Computed values

[a mean-field microkinetic model on optB88-vdW//rev-vdW-DF2 (worse than guessing on published processes)] thermal Ru ALD on Ru(0001) (Ru(acac)3 + O3), doses: 10 Pa for 2 s then 100 Pa for 10 s, with 5 s purges, acac: acetylacetonate (remark: this model missed its lab check; the model has no sink for the precursor's carbon, so any that stays limits growth; no sign that the precursor is stable): highest temperature of the ALD window (scanned from 50 to 400 °C) = 400 °C